FeCoB (110) surface (space group Fmmm), 5.4 Å slab; DFT-PBE; E_vac − E_F 4.36 eV
LaIr₂Si₂ (100) surface (space group I4/mmm), 4.1 Å slab; DFT-PBEsol; E_vac − E_F 4.15 eV
trigonal Te (space group P3221), (0001) surface, 15.9 Å film; hybrid DFT (HSE06); E_vac − E_F 4.86 eV [observed: Te (P3121): work function 5 eV (photoelectric)]
iron monoboride, (001) film, around 7 angstroms thick, outermost boron swapped out for gallium; DFT-PBEsol; E_vac − E_F 4.29 eV
ZrTi2SnTe8 (space group P2/m), sheet, 2 layers; PBE+D3(BJ); E_vac − E_F 4.96 eV
C11b Ti₂Pd (110) surface, 6.6 Å slab; DFT-PBE; E_vac − E_F 4.02 eV
tungsten disilicide, (110) film, around 9 angstroms thick, outermost tungsten swapped out for molybdenum; DFT-PBE; E_vac − E_F 4.24 eV
BiSb₃Te₄Se₂, neutral Sb-site vacancy (next to 3 Se and 3 Te) in a sheet, supercell size: 20 atoms; HSEsol (remark: doubtful); E_vac − E_F 5.64 eV
AgPb (110) surface (space group Pm3̄m), 10.4 Å slab; DFT (r2SCAN); E_vac − E_F 4.06 eV
WMo (space group P21/m), (001) surface, 10.4 Å film; DFT-PBE; E_vac − E_F 4.06 eV
Ni, (111) film, about 10 Å thick; DFT-PBE; E_vac − E_F 5.06 eV
HfWO₄ (100) surface (space group Cmmm), 13.5 Å slab; DFT (LDA); E_vac − E_F 5.04 eV